First-principles data

[DFT-PBEsol] W2AlInO8 (space group P-3m1): E_form = -1.77 eV/atom
[PBEsol+D3] Cs4Mg2SnSi (space group Amm2): E_form = -0.09 eV/atom
[rSCAN] Hf3Cu4SiGe (space group P-6) (remark: doubtful: it includes the strain energy of another functional's geometry): E_form = -0.50 eV/atom
[DFT-HSE06] Y2CoIr2Rh (space group C2/m): E_form = -0.60 eV/atom
[DFT-r2SCAN] ThSi2 (space group P6/mmm): E_form = -0.63 eV/atom; vs measured: formation enthalpy -174.1 kJ/mol (hexagonal, 298 K)
[DFT-r2SCAN] half-Heusler GdPdBi: E_form = -1.02 eV/atom
[DFT-PBEsol] Au3Al3Se5S (space group Cm): E_form = -0.53 eV/atom
[DFT-r2SCAN] KAuCl2 (space group C2/m): E_form = -1.25 eV/atom
[SevenNet-l3i5 (machine-learned potential)] CoCuSnBi (space group P3m1): E_form = 0.06 eV/atom
[DFT-PBEsol] Au2Ag6Sb (space group Immm): E_form = 0.00 eV/atom
[DFT-PBEsol] HfTi3Au4 (space group Fmm2): E_form = -0.44 eV/atom
[DFT-PBEsol] VW2Fe4Ga (space group Pmmm): E_form = -0.03 eV/atom
[DFT-r2SCAN] Ca4Ga8SnGe3 (space group I4/mmm): E_form = -0.27 eV/atom
[DFT (LDA)] Sc2BiSbSe6 (space group Cm): E_form = -1.00 eV/atom
[MS1] TiCu2Ge (space group P4/mmm) (remark: doubtful: it includes the strain energy of another functional's geometry): E_form = -0.30 eV/atom
[DFT-PBEsol] IrRhNi2Al4 (space group P4/mmm): E_form = -0.83 eV/atom
[SCAN] K3InF4 (space group R3m) (remark: doubtful: it includes the strain energy of another functional's geometry): E_form = -2.65 eV/atom
[DFT-r2SCAN] K2SrZn2S4 (space group C2/m): E_form = -1.46 eV/atom
[DFT-r2SCAN] Ti2TaVO8 (space group Imm2): E_form = -3.12 eV/atom
[DFT-HSE06] Sc8AsP3Se4 (space group R-3m): E_form = -1.81 eV/atom
[DFT-HSE06] NiZnAs (space group P4/nmm) (remark: doubtful: it includes the strain energy of another functional's geometry): E_form = -0.30 eV/atom
[DFT-HSE06] ScAgTe2 (space group R3m): E_form = -1.00 eV/atom
[DFT-HSE06] MgLaAgSi2 (space group I-4m2) (remark: doubtful: it includes the strain energy of another functional's geometry): E_form = -0.51 eV/atom
[r²SCAN+D3(BJ)] VSn2S5Se (space group Cm), ultrathin sheet, 1L (remark: doubtful: it includes the strain energy of another functional's geometry): E_form = -0.55 eV/atom